compound	system	functional	remark	result
amorphous In-Ga-Zn-O (In:Ga:Zn = 2:1:3)	Zn atom (bonded to 3 O; to 4 O without the defect; 1.91 Å from the defect) at an O vacancy (charge 0; the missing O was bonded to 1 Ga and 3 Zn; nearest metals Ga at 1.6 Å, Zn at 1.7 Å, Zn at 1.9 Å, Zn at 2.4 Å and Zn at 3.4 Å)	LAK on r²SCAN geometries	such values missed their lab check; a learned potential made the glass	C_Q (e²qQ/h) of ⁶⁷Zn 17.2 MHz
OH/H-terminated AlN(10-10) (OH on every top Al, H on every top N) with 8.6 HCl nm⁻² adsorbed	removal of one surface atom as AlCl3(g), surface unit cell of 0.93 nm²	RPBE//r²SCAN+rVV10	not checked against measurements; a rebuilt layer, which a real surface needn't reach; an upper bound; the starting surface has a lower form	lowest removal energy found among the sites, with any ligands supplied by the surface 1.58 eV